Simulation summary

| crystal | case | method | remark | carbon 1s electron binding energy below the Fermi level after calibration against a single experimental peak [eV] |
|---|---|---|---|---|
| pristine Ir(111) | C atom (bonded to H, 2 C and Pt) of intact adsorbed Pt(MeCp)Me3, 0.98 nm⁻² coverage | r2SCAN ΔSCF on r2SCAN+rVV10 geometries | its lab check passed, but had no case like this | 284.00 |